{"formula": "CuPt-ordered InGaAs2", "sg": "R3m", "case": "(11-20) surface, 6.2 Å film", "xc": "GGA-PBEsol", "ionization energy [eV]": 4.99}
{"formula": "ordered MoS0.5Se1.5", "sg": "P2/m", "xc": "PBE+D3(BJ)", "volume [Å³/atom]": 19.1}
{"formula": "stishovite (silica)", "case": "neutral Si vacancy, (001)-oriented, in-plane biaxial strain of +1.2%, supercell size 24 atoms", "xc": "vdW-DF", "remark": "doubtful: the moment doesn't fit the electron count, so bands are partly filled on this k-mesh", "net spin moment of the cell [μB]": 3.558, "largest spin moment on one atom [μB]": 0.479}
{"formula": "ordered Ge0.625Si0.375", "sg": "P3m1", "case": "neutral Ge-on-Si antisite defect (site 2 of 3), 32-atom supercell", "xc": "GGA-PBE", "mean outward shift of the defect site's first shell of neighbours [Å]": 0.038, "largest shift of a host atom [Å]": 0.047}
{"formula": "arsenic selenide (As2Se3)", "sg": "C2/m", "case": "2D slab, 2 layers thick", "experiment": "bulk As2Se3 (amorphous): optical gap = 1.77 eV", "xc": "LDA", "calculated band gap [eV]": 0.67}
{"formula": "MgCdPI", "sg": "P3m1", "case": "As dopant on a P site, biaxially strained by -1% in the ordered crystal's own (0001) plane, 1 out of 9", "xc": "LDA", "remark": "doubtful: it includes the strain energy of another functional's geometry", "substitution energy [eV]": 0.10}
{"formula": "ordered Sn0.25Si0.75", "sg": "P-4m2", "xc": "GGA-PBE", "density of states within about 0.4 eV of the Fermi level [states/eV per atom]": 0.367}
{"formula": "L11 PtCu", "case": "(10-10) slab, 6.3 Å thick film", "xc": "GGA-PBE", "work function [eV]": 5.13}
{"formula": "YAlGe", "sg": "Cmcm", "case": "(010) surface, 20.6 Å film", "xc": "GGA-PBE", "remark": "doubtful", "density of states within about 0.2 eV of the Fermi level [states/eV per atom]": 0.354}
{"formula": "η-AuSn4", "sg": "Ccce", "xc": "rev-vdW-DF2", "remark": "doubtful", "density of states within about 0.2 eV of the Fermi level [states/eV per atom]": 0.481}
{"formula": "zinc sulphide (ZnS)", "case": "slab cut parallel to the (10-10) plane, thickness ≈ 10 Å, Te substituted for the outermost S", "xc": "PBEsol+U", "electron affinity [eV]": 3.46}
{"formula": "ordered SrHf0.5Ti0.5O3", "sg": "I4/m", "case": "Bi dopant on a Hf site, sublattice concentration 1/4", "xc": "GGA-PBEsol", "remark": "doubtful", "net spin moment of the cell [μB]": 0.107, "largest spin moment on one atom [μB]": 0.013}
{"formula": "KNi2Se2", "sg": "I4/mmm", "case": "(100) surface, 5.8 Å film", "xc": "GGA-PBEsol", "density of states within about 0.2 eV of the Fermi level [states/eV per atom]": 1.177}
{"formula": "GeSi2N4", "sg": "R3m", "xc": "PBE+D3", "calculated widest gap near the Fermi level [eV]": 2.557, "calculated gap between filled and empty levels [eV]": 2.557}
{"formula": "NaGeSiN3", "sg": "Cm", "xc": "LDA", "volume [Å³/atom]": 11.2}
{"formula": "3R-tungsten disulfide", "sg": "R3m", "experiment": "optical gap = 2.07 eV (3R)", "xc": "HSE06@PBE", "calculated band gap [eV]": 1.53}
{"formula": "TiNbC", "sg": "P3m1", "case": "(11-20) slab, 7.6 Å thick film", "xc": "GGA-PBEsol", "calculated band gap [eV]": 0.00}
{"formula": "Bi2Sb4Te9", "sg": "C2/m", "xc": "PBE+D3(BJ)", "formation energy [eV/atom]": -0.16}
{"formula": "ordered PtGe0.5Si0.5", "sg": "Pmc21", "case": "(010) slab, 6.1 Å thick film", "xc": "GGA-PBE", "work function [eV]": 4.72}
{"formula": "Ga6Al12P3Si2As13", "sg": "P31m", "case": "close pair", "xc": "GGA-PBE", "remark": "doubtful", "net spin moment of the cell [μB]": 0.403, "largest spin moment on one atom [μB]": 0.042}
{"formula": "TiC2O6", "sg": "C222", "xc": "PBEsol+U", "hole mass (harmonic mean over directions) [m_e]": 1.984}
{"formula": "Tl2TiF6", "sg": "P-3m1", "xc": "SevenNet-0 (machine-learned potential)", "volume [Å³/atom]": 17.5}
{"formula": "Sb2Ge3O9", "sg": "P63/m", "case": "2D slab, 2 layers thick", "xc": "HSE06@PBE", "calculated smallest direct gap [eV]": 5.111}
{"formula": "MoAl5", "sg": "P6322", "case": "neutral Mo vacancy, 48-atom supercell", "xc": "revTPSS", "density of states within about 0.4 eV of the Fermi level [states/eV per atom]": 0.241}